Crystal, Symmetry, Case, Method, Remark, Result
a bilayer of ZrSSe (Se-Zr-S from the bottom) on ZrS2 sliding from AbC AbC to AbC BcA stacking, -, "sites lettered from the bottom, anions in capitals, strained to a common lattice", r²SCAN+rVV10, not checked against measurements, "lattice parameter 3.704 Å; equibiaxial strain in the ZrS₂ layer 0.74 %; ε_biax of the ZrSSe (Se-Zr-S from the bottom) layer -0.78 %; magnitude of the electrostatic potential step across a lone ZrSSe layer on this lattice 0.057 V; electrostatic potential step change (top − bottom, in vacuum) 37.3 mV; switchable P_2D (half the absolute change in vertical dipole per area) 0.165 pC/m"
dissociative electron capture by gaseous FeCl(CO)₃ to give Fe(CO)₃ + Cl⁻, -, -, CCSD(T)//ωB97X-D3(BJ), not checked against measurements; some of this molecule's thresholds have a large triples correction; a ground state's spin is unsure; spin-contaminated, 0 K thermochemical limit for the reaction 0.08 eV
zinc-blende InP, F-43m, "Si on P's site, charge 0, spin 1/2, about Cs symmetry, nucleus: P with 4 In at 2.56 to 2.59 Å, 4.14 Å from the atom with the most spin, mean of 2 alike", DD-PBE0 on HSE06 geometries, sensitive to the k-mesh; the isotropic part lacks core polarization, "isotropic component of the phosphorus-31 hyperfine tensor 17.9 MHz; anisotropic part of the ³¹P hyperfine tensor, (A∥ − a_iso)/2 20.1 MHz"
Ga vacancy point defect near the junction of GaN(0001) and Al₀.₂₅Ga₀.₇₅N lattice-coherent with it in the plane, -, "interface 2: N-polar GaN(0001̄) against Al₀.₂₅Ga₀.₇₅N, site 4.2 Å into GaN with 4 N neighbours", HSE06, one site in one model; the defect moves or rebonds away from this site; includes a wider rearrangement of the stack; this method missed its lab check, effective Hubbard correlation energy U of the defect at charge +3 0.74 eV
amorphous indium gallium oxide with an atomic In:Ga ratio of 3:1, -, "O atom (bonded to 3 In and 1 Ga; 3.00 Å from the defect) at an O vacancy holding two H (charge +2; as one H on metal and a hydroxyl; the missing O was bonded to 2 In and 2 Ga; nearest metals Ga at 1.8 Å, In at 2.4 Å, Ga at 2.4 Å, In at 2.4 Å and Ga at 3.4 Å)", r2SCAN, such values missed their lab check; a learned potential made the glass, ¹⁷O C_Q -3.40 MHz; quadrupolar asymmetry 0.69
"aqueous conversion of [TaO(C6H5O7)(OH)2]²⁻ (distorted octahedral, singlet, ligand bound by 1 alcohol O and 2 carboxyl O, protonated at carboxyl O) to [Ta(C6H4O7)(OH)3(H2O)]²⁻ (pentagonal bipyramidal, singlet, ligand bound by 1 alcohol O and 2 carboxyl O)", -, "balanced by liquid water; ligand, in any protonation state: citrate", r²SCAN-D4/SMD//B3LYP-D4 with no outer waters, not checked against measurements, standard ΔG at 25 °C 22.8 kJ/mol
IGZO, "P2/m, #10", "W_In, Ga and Zn ordered in rows, charge +1, spin 1, on the In site with 6 O at a mean 2.19 Å, about C2h symmetry, nucleus: O with 1 Ga at 1.96 Å and 3 In at 2.19 to 2.23 Å, 3.94 Å from the atom with the most spin, mean of 4 alike", DD-PBE0 on HSE06 geometries, sensitive to the k-mesh, ¹⁷O A_iso -2.62 MHz; electron–nuclear dipolar coupling constant T for ¹⁷O (A∥ = A_iso + 2T) -0.49 MHz; ¹⁷O quadrupole coupling constant -1.38 MHz; integrated spin magnetization in the atom's Voronoi volume 0.004 electrons
W(110) with a terrace Cl coverage of 0.9 nm⁻², -, "etch step *WO + *Cl → WOCl(g) (the W is an adatom, and takes Cl from the terrace), 1.13 nm² surface cell", r²SCAN+rVV10, the saddle may be that of another motion, "W-Cl separation at the saddle point (bond formed in the reaction) 3.24 Å; ω_imag at the TS, lower bound on its absolute value 55 cm-1"
BCl₃ on the clean diamond(100)-(2×1) surface with symmetric dimers, -, "molecular adsorbate, areal density 0.99 nm⁻²", r²SCAN+rVV10, "a lower magnetic state wasn't used; at best metastable, as a reacted form is lower in r2SCAN+rVV10", "deformation energy of the surface 0.00 eV; adsorbate contribution to the deformation energy 0.00 eV; interaction energy between the deformed adsorbate and the deformed surface -0.42 eV; E_ads,nl (nonlocal dispersion part of the adsorption energy) -0.32 eV; zero-point energy change upon adsorption (ΔZPE) 0.01 eV; ω_max of the adsorbate (harmonic) 952 cm-1"
substitutional As on the Si site near the Si₃N₄ surface covered with SiO₂, -, "1.1 Å into the amorphous SiO2 from interface 2, at a site bonded to 1 N + 3 O, Fermi level at the VBM of amorphous Si3N4, against grey As and Si", HISS, one site in one model; not checked against measurements, defect formation energy in charge state +1 4.31 eV; defect formation energy in charge state 0 5.80 eV; defect formation energy in charge state -1 7.46 eV
alpha-alumina, "R3̄c, #167", "vanadium substitutional on Al, charge -1, spin 3/2, about C3 symmetry, nucleus: Al with 6 O at 1.84 to 2.01 Å, 2.78 Å from the atom with the most spin, mean of 3 alike", PBEsol on HSE06 geometries, the isotropic part lacks core polarization, isotropic component of the aluminum-27 hyperfine interaction 2.33 MHz; ²⁷Al anisotropic hyperfine constant b (A∥ = a + 2b) 0.85 MHz
otherwise H-covered 4H-SiC(11-20), -, "reaction GeH4(g) → GeH3* + H* (dissociative adsorption; GeH3 goes to the C atom and H to the Si atom) at two bonded surface atoms (bare Si and bare C), 1.07 nm² cell", HSE06-D3(BJ)//r²SCAN+rVV10, r2SCAN+rVV10 missed its lab check on barriers, "activation energy from the adsorbed state 0.22 eV; transition-state energy relative to the separated reactants -0.32 eV; reverse activation energy 2.45 eV; maximum cumulative rise in energy from any state to a later one on the reaction profile, net of any dips 0.22 eV"
amorphous gallium zinc oxide with an atomic Ga:Zn ratio of 1:1, -, "Ga atom (bonded to 4 O at 1.82 to 1.96 Å), no defects, quench #4", r2SCAN, such values missed their lab check; a learned potential made the glass, quadrupole interaction constant C_Q of the ⁷¹Ga nucleus -28.7 MHz; quadrupolar asymmetry 0.41
cubic Y2O3, Ia-3, "interstitial O, charge 0, C1 symmetry, local vibrational mode: the only one, mainly a stretch of O-O", RPBE at r²SCAN's lattice, "its lab check passed, but had no case like this", harmonic frequency ω 879 cm-1
rutile titanium dioxide, "P4₂/mnm, #136", "Mn_Ti, charge +1, spin 2, about C1 symmetry, nucleus: O with 1 Mn at 1.89 Å and 2 Ti at 1.92 to 2.05 Å, 1.89 Å from the atom with the most spin, mean of 4 alike", PBEsol on HSE06 geometries, "a lower, rearranged state exists", ¹⁷O A_iso -0.26 MHz; electron–nuclear dipolar coupling constant T for ¹⁷O (A∥ = A_iso + 2T) 2.82 MHz; ¹⁷O quadrupole coupling constant -2.94 MHz; integrated spin magnetization in the atom's Voronoi volume 0.086 electrons
MgZn₇Se₈, "F4̄3m, #216", "Ti_Zn, at the 4b lattice site of an ordered alloy, with 4 selenium neighbours averaging 2.47 Å from the site, atoms exchanged with the pure elemental phases", HSE06, a hybrid suits this metal reservoir poorly; not checked against measurements, formation energy (EF = Eg/2) -0.37 eV; favored charge state for the Fermi level at the gap center 1 e; defect formation energy at the valence band maximum (q = +2) -1.96 eV; defect formation energy at the valence band maximum (q = +1) -1.61 eV; defect formation energy at the valence band maximum (q = 0) -0.20 eV